PBEsol + Boltzmann transport predicts that Pd/Si-terminated Fe2P-type Pd2Si(0001) with one adsorbed O atom per cell (cut with its top layer 1.75 Å above the next (Pd/Si) layer, termination variant 1, 145 Å² surface cell) (remark: the same calculation in r2SCAN missed its lab check on pure metals) has a diffuse scattering fraction 1 - p (0 for specular scattering) of 0.309, a (ρ$_{film}$ − ρ$_{0}$)·t/2 for a thick film with two identical surfaces of 16.00 μΩ cm nm, a cross section for diffuse scattering per defect of 35.9 Å² and a defect-induced increase in the resistivity-thickness product, scaled to a defect density of 1 nm⁻² of 18.60 μΩ cm nm. PBEsol + Boltzmann transport gives fluorite PtAl2(110) with a flat, clean surface (1×1 surface unit cell) (remark: the same calculation in r2SCAN missed its lab check on pure metals) a diffuse scattering fraction 1 - p (0 for specular scattering) of 0.352, a resistivity increase due to surface scattering times film thickness, per surface, for thick films, averaged over the direction of current flow of 5.10 μΩ cm nm, a thickness-normalised excess resistivity Δρ·d for one surface of a thick film, current in the [1$\bar{1}$0] direction of 4.01 μΩ cm nm, a thickness-normalised excess resistivity Δρ·d for one surface of a thick film, current in the [001] direction of 6.19 μΩ cm nm, a pre-relaxation diffuseness 1 - p of electron scattering (0 if perfectly specular) of 0.271 and a thickness-normalized surface resistivity contribution, Δρ·t per surface, thick film, hypothetical perfectly diffuse surface of 14.49 μΩ cm nm. PBEsol + Boltzmann transport predicts that clean, atomically flat fcc Cu(322) (1×1 surface unit cell) (remark: the same calculation in r2SCAN missed its lab check) has a diffuse scattering fraction 1 - p (0 for specular scattering) of 0.362, a resistivity increase due to surface scattering times film thickness, per surface, for thick films, averaged over the direction of current flow of 4.22 μΩ cm nm, a thickness-normalised excess resistivity Δρ·d for one surface of a thick film, current in the [01$\bar{1}$] direction of 3.23 μΩ cm nm, a thickness-normalised excess resistivity Δρ·d for one surface of a thick film, current in the [4$\bar{3}$$\bar{3}$] direction of 5.20 μΩ cm nm, a pre-relaxation diffuseness 1 - p of electron scattering (0 if perfectly specular) of 0.367 and a thickness-normalized surface resistivity contribution, Δρ·t per surface, thick film, hypothetical perfectly diffuse surface of 11.64 μΩ cm nm. PBEsol + Boltzmann transport gives fcc Ir(100) with one adsorbed Ti atom per cell (118 Å² surface cell) (remark: the same calculation in r2SCAN missed its lab check) a diffuse scattering fraction 1 - p (0 for specular scattering) of 0.426, a (ρ$_{film}$ − ρ$_{0}$)·t/2 for a thick film with two identical surfaces of 3.13 μΩ cm nm, a cross section for diffuse scattering per defect of 19.3 Å² and a defect-induced increase in the resistivity-thickness product, scaled to a defect density of 1 nm⁻² of 1.42 μΩ cm nm. PBEsol + Boltzmann transport gives clean, atomically flat CsCl-type OsAl(110) surface (1×1 surface unit cell) (remark: the same calculation in r2SCAN missed its lab check on pure metals; the bare face reconstructs in a wider cell) a diffuse scattering fraction 1 - p (0 for specular scattering) of 0.519, a resistivity increase due to surface scattering times film thickness, per surface, for thick films, averaged over the direction of current flow of 5.63 μΩ cm nm, a thickness-normalised excess resistivity Δρ·d for one surface of a thick film, current in the [001] direction of 0.57 μΩ cm nm, a thickness-normalised excess resistivity Δρ·d for one surface of a thick film, current in the [1$\bar{1}$0] direction of 10.72 μΩ cm nm, a pre-relaxation diffuseness 1 - p of electron scattering (0 if perfectly specular) of 0.503 and a thickness-normalized surface resistivity contribution, Δρ·t per surface, thick film, hypothetical perfectly diffuse surface of 10.85 μΩ cm nm. PBEsol + Boltzmann transport predicts that hcp Ru(0001) under a thin melt-quenched SiO2 layer deposited with about 4 extra O atoms per nm² (layer of 42 atoms per nm², mean of 2 samples, 101 Å² surface cell) (remark: the same calculation in r2SCAN missed its lab check; a learned potential made the layer) has a diffuse scattering fraction 1 - p (0 for specular scattering) of 0.635 and a (ρ$_{film}$ − ρ$_{0}$)·t/2 for a thick film with two identical surfaces of 4.57 μΩ cm nm. PBEsol + Boltzmann transport predicts that bcc Mo(100) roughened by a two-layer-high mound of about one monolayer of its own atoms (A = 159 Å² per surface cell) (remark: the same calculation in r2SCAN missed its lab check; the bare face reconstructs in this cell) has a diffuse scattering fraction 1 - p (0 for specular scattering) of 0.887 and a (ρ$_{film}$ − ρ$_{0}$)·t/2 for a thick film with two identical surfaces of 10.87 μΩ cm nm. PBEsol + Boltzmann transport gives Si-terminated C54 TiSi2(010) roughened by a half-monolayer strip of its own atoms between two straight steps (cut with its top layer 0.72 Å above the next (Ti) layer, steps about 12.8 Å apart, 122 Å² surface cell, with a the shortest axis and c the longest) (remark: the same calculation in r2SCAN missed its lab check on pure metals; the bare face reconstructs in this cell) a diffuse scattering fraction 1 - p (0 for specular scattering) of 0.560, a resistivity increase due to surface scattering times film thickness, per surface, for thick films, averaged over the direction of current flow of 10.86 μΩ cm nm, a (ρ − ρ$_{bulk}$)·t per surface of a thick film (current along [100], ∥ steps) of 6.04 μΩ cm nm and a single-surface contribution to Δρ·d in a thick film with [001] current transverse to the steps of 15.88 μΩ cm nm. LAK + Boltzmann transport gives Al-terminated C2/m CuAl(001) with one adsorbed N atom per cell (cut with its top layer 0.22 Å above the next (Al) layer, termination variant 1, 146 Å² surface cell, cell with β = 125°) (remark: the same calculation in r2SCAN missed its lab check on pure metals; the bare face reconstructs in this cell) a diffuse scattering fraction 1 - p (0 for specular scattering) of 0.732, a resistivity increase due to surface scattering times film thickness, per surface, for thick films, averaged over the direction of current flow of 17.21 μΩ cm nm, a thickness-normalised excess resistivity Δρ·d for one surface of a thick film, current in the [010] direction of 12.29 μΩ cm nm, a thickness-normalised excess resistivity Δρ·d for one surface of a thick film, current in the [100] direction of 22.12 μΩ cm nm, a cross section for diffuse scattering per defect of 23.5 Å² and a defect-induced increase in the resistivity-thickness product, scaled to a defect density of 1 nm⁻² of 5.52 μΩ cm nm. LAK + Boltzmann transport predicts that Al/Ni-terminated Cmmm Ni5Al3(110) with a flat, clean surface (primitive surface cell, with the a axis shorter than b) (remark: the same calculation in r2SCAN missed its lab check on pure metals) has a diffuse scattering fraction 1 - p (0 for specular scattering) of 0.937, a resistivity increase due to surface scattering times film thickness, per surface, for thick films, averaged over the direction of current flow of 23.53 μΩ cm nm, a thickness-normalised excess resistivity Δρ·d for one surface of a thick film, current in the [001] direction of 16.24 μΩ cm nm, a thickness-normalised excess resistivity Δρ·d for one surface of a thick film, current in the [1$\bar{1}$0] direction of 30.98 μΩ cm nm, a pre-relaxation diffuseness 1 - p of electron scattering (0 if perfectly specular) of 0.923 and a thickness-normalized surface resistivity contribution, Δρ·t per surface, thick film, hypothetical perfectly diffuse surface of 25.10 μΩ cm nm. r2SCAN + Boltzmann transport gives B32 LiAl(110) with a flat, clean surface (primitive surface cell) (remark: this method missed its lab check on pure metals) a diffuse scattering fraction 1 - p (0 for specular scattering) of 0.606, a resistivity increase due to surface scattering times film thickness, per surface, for thick films, averaged over the direction of current flow of 48.07 μΩ cm nm, a thickness-normalised excess resistivity Δρ·d for one surface of a thick film, current in the [1$\bar{1}$0] direction of 31.58 μΩ cm nm, a thickness-normalised excess resistivity Δρ·d for one surface of a thick film, current in the [001] direction of 64.67 μΩ cm nm, a pre-relaxation diffuseness 1 - p of electron scattering (0 if perfectly specular) of 0.592 and a thickness-normalized surface resistivity contribution, Δρ·t per surface, thick film, hypothetical perfectly diffuse surface of 79.36 μΩ cm nm. PBEsol + Boltzmann transport predicts that atomic carbon adsorbed on L12-structured Al$_{3}$Zr(111) at one atom per cell (A = 116 Å² per surface cell) (remark: the same calculation in r2SCAN missed its lab check on pure metals; a wider cell would probably scatter more) has a diffuse scattering fraction 1 - p (0 for specular scattering) of 0.636, a (ρ$_{film}$ − ρ$_{0}$)·t/2 for a thick film with two identical surfaces of 10.95 μΩ cm nm, a cross section for diffuse scattering per defect of 14.1 Å² and a defect-induced increase in the resistivity-thickness product, scaled to a defect density of 1 nm⁻² of 2.43 μΩ cm nm. PBEsol + Boltzmann transport gives fcc Al(111) with one adsorbed H atom per cell (111 Å² surface cell) (remark: the same calculation in r2SCAN missed its lab check) a diffuse scattering fraction 1 - p (0 for specular scattering) of 0.522, a (ρ$_{film}$ − ρ$_{0}$)·t/2 for a thick film with two identical surfaces of 4.66 μΩ cm nm, a cross section for diffuse scattering per defect of 3.6 Å² and a defect-induced increase in the resistivity-thickness product, scaled to a defect density of 1 nm⁻² of 0.32 μΩ cm nm. PBEsol + Boltzmann transport gives the interface between MnP-type NiSi(010) and a thin melt-quenched Ru overlayer (30×10¹⁸ atoms/m² layer, arithmetic mean of 2 samples, lateral supercell area 114 Å²) (remark: the same calculation in r2SCAN missed its lab check on pure metals; a learned potential made the layer; so thin a layer can crystallize, which makes the result depend on the cell) a diffuse scattering fraction 1 - p (0 for specular scattering) of 0.835, a resistivity increase due to surface scattering times film thickness, per surface, for thick films, averaged over the direction of current flow of 18.15 μΩ cm nm, a thickness-normalised excess resistivity Δρ·d for one surface of a thick film, current in the [100] direction of 13.61 μΩ cm nm and a thickness-normalised excess resistivity Δρ·d for one surface of a thick film, current in the [001] direction of 22.67 μΩ cm nm. LAK + Boltzmann transport gives D019 Al3Y(0001) with one adsorbed O atom per cell (A = 137 Å² per surface cell) (remark: the same calculation in r2SCAN missed its lab check on pure metals; includes a change of the whole surface's reconstruction) a diffuse scattering fraction 1 - p (0 for specular scattering) of 0.600, a (ρ$_{film}$ − ρ$_{0}$)·t/2 for a thick film with two identical surfaces of 34.42 μΩ cm nm, a cross section for diffuse scattering per defect of 38.7 Å² and a defect-induced increase in the resistivity-thickness product, scaled to a defect density of 1 nm⁻² of 22.19 μΩ cm nm. LAK + Boltzmann transport predicts that Al-terminated θ-CuAl2(110) with 8.0 F atoms per nm², deposited at random and annealed (mean of 2 samples, cut with its top layer 1.35 Å above the next (Al) layer, termination variant 1, 163 Å² surface cell) (remark: the same calculation in r2SCAN missed its lab check on pure metals) has a diffuse scattering fraction 1 - p (0 for specular scattering) of 0.707, a resistivity increase due to surface scattering times film thickness, per surface, for thick films, averaged over the direction of current flow of 9.50 μΩ cm nm, a thickness-normalised excess resistivity Δρ·d for one surface of a thick film, current in the [001] direction of 8.63 μΩ cm nm and a thickness-normalised excess resistivity Δρ·d for one surface of a thick film, current in the [1$\bar{1}$0] direction of 10.37 μΩ cm nm. r2SCAN + Boltzmann transport predicts that L12 Al3Zr(111) under a thin melt-quenched SiO2 layer (39×10¹⁸ atoms/m² layer, arithmetic mean of 2 samples, lateral supercell area 116 Å²) (remark: this method missed its lab check on pure metals; a learned potential made the layer; a wider cell would probably scatter more) has a diffuse scattering fraction 1 - p (0 for specular scattering) of 0.633 and a (ρ$_{film}$ − ρ$_{0}$)·t/2 for a thick film with two identical surfaces of 11.11 μΩ cm nm. LAK + Boltzmann transport gives L10 TiAl(111) with one adsorbed H atom per cell (A = 111 Å² per surface cell) (remark: the same calculation in r2SCAN missed its lab check on pure metals) a diffuse scattering fraction 1 - p (0 for specular scattering) of 0.830, a resistivity increase due to surface scattering times film thickness, per surface, for thick films, averaged over the direction of current flow of 15.12 μΩ cm nm, a thickness-normalised excess resistivity Δρ·d for one surface of a thick film, current in the [1$\bar{1}$0] direction of 12.61 μΩ cm nm, a thickness-normalised excess resistivity Δρ·d for one surface of a thick film, current in the [11$\bar{2}$] direction of 17.63 μΩ cm nm, a cross section for diffuse scattering per defect of 2.5 Å² and a defect-induced increase in the resistivity-thickness product, scaled to a defect density of 1 nm⁻² of 0.45 μΩ cm nm. PBEsol + Boltzmann transport predicts that CsCl-type OsAl(110) under a thin melt-quenched SiO2 layer (layer of 38 atoms per nm², mean of 2 samples, 102 Å² surface cell) (remark: the same calculation in r2SCAN missed its lab check on pure metals; a learned potential made the layer; the bare face reconstructs in this cell) has a diffuse scattering fraction 1 - p (0 for specular scattering) of 0.797, a resistivity increase due to surface scattering times film thickness, per surface, for thick films, averaged over the direction of current flow of 8.65 μΩ cm nm, a thickness-normalised excess resistivity Δρ·d for one surface of a thick film, current in the [001] direction of 4.74 μΩ cm nm and a thickness-normalised excess resistivity Δρ·d for one surface of a thick film, current in the [1$\bar{1}$0] direction of 12.58 μΩ cm nm. r2SCAN + Boltzmann transport predicts that MnP-type PtSi(010) exposed to 15.0 oxygen atoms per nm², deposited randomly, post-deposition annealed (configurational average (2 samples), supercell area A = 134 Å²) (remark: this method missed its lab check on pure metals) has a diffuse scattering fraction 1 - p (0 for specular scattering) of 0.769, a resistivity increase due to surface scattering times film thickness, per surface, for thick films, averaged over the direction of current flow of 22.40 μΩ cm nm, a thickness-normalised excess resistivity Δρ·d for one surface of a thick film, current in the [100] direction of 20.81 μΩ cm nm and a thickness-normalised excess resistivity Δρ·d for one surface of a thick film, current in the [001] direction of 24.00 μΩ cm nm. LAK + Boltzmann transport gives P-3m1 Pt2Al3(01-12) roughened by 0.5 monolayer of its own atoms on random lattice sites (configurational average (2 samples), supercell area A = 151 Å²) (remark: the same calculation in r2SCAN missed its lab check on pure metals) a diffuse scattering fraction 1 - p (0 for specular scattering) of 0.835, a resistivity increase due to surface scattering times film thickness, per surface, for thick films, averaged over the direction of current flow of 24.32 μΩ cm nm, a thickness-normalised excess resistivity Δρ·d for one surface of a thick film, current in the [2$\bar{1}$$\bar{1}$0] direction of 18.38 μΩ cm nm and a thickness-normalised excess resistivity Δρ·d for one surface of a thick film, current in the [01$\bar{1}$$\bar{1}$] direction of 30.28 μΩ cm nm. PBEsol + Boltzmann transport predicts that atomically smooth, adsorbate-free Si-terminated WSi$_{2}$(101) in the C11b structure (termination with the outermost layer 0.98 Å above the (Si) layer beneath it, primitive surface unit cell) (remark: the same calculation in r2SCAN missed its lab check on pure metals) has a diffuse scattering fraction 1 - p (0 for specular scattering) of 0.488, a resistivity increase due to surface scattering times film thickness, per surface, for thick films, averaged over the direction of current flow of 46.41 μΩ cm nm, a thickness-normalised excess resistivity Δρ·d for one surface of a thick film, current in the [010] direction of 4.40 μΩ cm nm, a thickness-normalised excess resistivity Δρ·d for one surface of a thick film, current in the [10$\bar{1}$] direction of 87.79 μΩ cm nm, a pre-relaxation diffuseness 1 - p of electron scattering (0 if perfectly specular) of 0.488 and a thickness-normalized surface resistivity contribution, Δρ·t per surface, thick film, hypothetical perfectly diffuse surface of 95.17 μΩ cm nm. PBEsol + spin-orbit coupling + Boltzmann transport gives P21/m AuAl(010) with a flat, clean surface (160 Å² surface cell, cell with β = 92°) (remark: the same calculation in r2SCAN missed its lab check on pure metals) a diffuse scattering fraction 1 - p (0 for specular scattering) of 0.223, a resistivity increase due to surface scattering times film thickness, per surface, for thick films, averaged over the direction of current flow of 4.68 μΩ cm nm, a thickness-normalised excess resistivity Δρ·d for one surface of a thick film, current in the [100] direction of 6.67 μΩ cm nm, an added resistivity times thickness per surface of a thick film (current perpendicular to [100]) of 2.69 μΩ cm nm, a pre-relaxation diffuseness 1 - p of electron scattering (0 if perfectly specular) of 0.219 and a thickness-normalized surface resistivity contribution, Δρ·t per surface, thick film, hypothetical perfectly diffuse surface of 20.95 μΩ cm nm. LAK + Boltzmann transport gives Al-terminated CsCl-type NiAl(100) with one adsorbed Ti atom per cell (131 Å² surface cell) (remark: the same calculation in r2SCAN missed its lab check on pure metals) a diffuse scattering fraction 1 - p (0 for specular scattering) of 0.341, a (ρ$_{film}$ − ρ$_{0}$)·t/2 for a thick film with two identical surfaces of 3.85 μΩ cm nm, a cross section for diffuse scattering per defect of 41.9 Å² and a defect-induced increase in the resistivity-thickness product, scaled to a defect density of 1 nm⁻² of 4.73 μΩ cm nm.